{"compound": "Cu2Ni3Ge2", "space_group": "#166", "system": "neutral interstitial C atom (C_i), simulation box of 28 atoms", "method": "GGA-PBEsol", "D(E) averaged from about 0.4 eV below to about 0.4 eV above EF [states/eV per atom]": 0.441}
{"compound": "TaWN", "space_group": "#129", "method": "r²SCAN", "volume [Å³/atom]": 12.5}
{"compound": "Ta5Mo4Ni", "space_group": "#123", "system": "(101)-oriented surface, d_slab = 9.4 Å", "method": "HSE", "remark": "doubtful: it includes the strain energy of another functional's geometry", "E_surf [J/m²]": 3.33}
{"compound": "Sc5GeTe4", "space_group": "#87", "system": "(110)-oriented surface, d_slab = 12.9 Å", "method": "HSE12s+SOC", "D(E) averaged from about 0.2 eV below to about 0.2 eV above EF [states/eV per atom]": 0.519}